Calculated properties

alpha-aluminium oxide (space group R-3c, No. 167), N_{O}-Ge_{Al} pair, charge -1, spin 1/2, about C1 symmetry, nucleus: Al with 6 O at 1.84 to 2.00 Å, 3.42 Å from the atom with the most spin; DD-PBE0 on HSE06 geometries (remark: this charge is never the stable one); quadrupole coupling constant C_Q(²⁷Al) -4.43 MHz; local spin population from Voronoi analysis 0.004 electrons
wurtzite aluminium nitride (space group P6_3mc, No. 186), point defect W_{Al}, charge +1, spin 1, about C3v symmetry, nucleus: Al with 4 N at 1.86 to 1.92 Å, 2.96 Å from the atom with the most spin, mean of 3 alike; DFT-HSE06; quadrupole coupling constant C_Q(²⁷Al) 6.04 MHz; electric field gradient asymmetry parameter 0.81; local spin population from Voronoi analysis 0.015 electrons; net s-electron spin within the atom's projector augmented-wave sphere 0.004 electrons; p-orbital spin population in the atom's PAW sphere 0.002 electrons; integrated d spin density inside the atomic PAW sphere 0.003 electrons